Computed values

Ti adsorbed on free-standing monolayer 1T-SnSe$_{2}$ / HSE06 (remark: the same atoms are lower as another defect; a carrier spreads over the cell; such sites, shapes and spins missed their lab check) / distance from the Ti atom to its nearest neighbour, Se (charge 0): 2.37 Å / height of the Ti atom above the sheet's outer atomic plane (charge 0): 0.47 Å / Bader charge of the Ti atom (charge 0): 1.53 e
substitutional defect Ti_Pt in an unsupported 1T-PtSe$_{2}$ sheet one monolayer thick / HSE06 (remark: r2SCAN+rVV10 and HSE06 give different structures; such sites, shapes and spins missed their lab check) / distance from the Ti atom to its nearest neighbour, Se (charge -1): 2.63 Å / Bader charge of the Ti atom (charge -1): 1.67 e